Calculated properties

silicon carbide (P6₃mc, no. 186), Si recoil, 4H stacking, struck atom on one of the non-equivalent sites with 4 C first neighbours, 0 K cell of 192 atoms, knocked approx. 3° off the direction opposite a bonded neighbour, 69° from a first-neighbour direction, polar angle 69° from c, C atom 3.2 Å ahead along the recoil line and 1.6 Å off it / r2SCAN molecular dynamics (remark: not checked against measurements) / threshold displacement energy (for any lasting damage): 23.7 eV / threshold displacement energy (for a Frenkel pair, not necessarily of the struck atom): 23.7 eV